First-principles data

With PBEsol, we obtain for In2Ga2As3Sb (P3m1) (+0.8% uniaxial strain along [1-100]) an energy relative to the unstrained cell of 0.399 meV/atom and a uniaxial stress, positive in tension of 0.574 GPa. Calculations on AlBN₂ (R3m) (+3% biaxial strain parallel to (0001), zero out-of-plane strain) with PBEsol yield an energy relative to the unstrained cell of 25.64 meV/atom and a mean in-plane stress, positive in tension of 15.89 GPa. With SevenNet-0+D3(BJ) (machine-learned potential), we obtain for Zn₂PN₃ (Cmc2₁) (+2% biaxial strain parallel to (010), zero out-of-plane strain) an energy relative to the unstrained cell of 10.50 meV/atom and a mean in-plane stress, positive in tension of 7.653 GPa. With rMS-RPBEl, we obtain for L10 AuCu (under uniaxial strain of +2% in the [100] direction) (remark: doubtful) an energy relative to the unstrained cell of 2.277 meV/atom. Calculations on MgAg₂SnSe₄ (I4̄2m) (+1% biaxial strain parallel to (100), zero out-of-plane strain) with r2SCAN yield an energy relative to the unstrained cell of 1.739 meV/atom and a mean in-plane stress, positive in tension of 0.993 GPa. Calculations on AlSb (F4̄3m) ((001) biaxial strain, ε = -1.2%) with PBEsol yield an energy relative to the unstrained cell of 2.219 meV/atom and a mean in-plane stress, positive in tension of -1.001 GPa. With r2SCAN, we obtain for Mg₂CdHgS₂Se₂ (Pmm2) (+3% biaxial strain parallel to (010), zero out-of-plane strain) an energy relative to the unstrained cell of 16.86 meV/atom and a mean in-plane stress, positive in tension of 3.283 GPa. With PBEsol, we obtain for KNa₂Au₃SbP (R3m) ((0001) biaxial strain, ε = -0.8%) an energy relative to the unstrained cell of 0.510 meV/atom and a mean in-plane stress, positive in tension of -0.440 GPa. With PBEsol, we obtain for Ca2Pt5AuAl4 (Cmmm) (-0.75% uniaxial strain along [001]) an energy relative to the unstrained cell of 0.718 meV/atom and a uniaxial stress, positive in tension of -1.766 GPa. Calculations on GeS (P3m1) ((0001) biaxial strain, ε = +2%) with LDA (remark: doubtful: it relaxed to a cell whose proportions differ from the given one's by over 8%) yield an energy relative to the unstrained cell of 5.176 meV/atom and a mean in-plane stress, positive in tension of 1.953 GPa. With PET-OMat-S (machine-learned potential), we obtain for MgCdHg₄Te₆ (P3m1) (+1.5% biaxial strain parallel to (0001), zero out-of-plane strain) an energy relative to the unstrained cell of 4.111 meV/atom and a mean in-plane stress, positive in tension of 1.171 GPa. Calculations on chalcopyrite AgInS2 (I-42d) (-4.5% biaxial strain in the (001) plane, other dimensions held) with PET-OMat-S (machine-learned potential) yield an energy relative to the unstrained cell of 40.04 meV/atom and a mean in-plane stress, positive in tension of -6.284 GPa.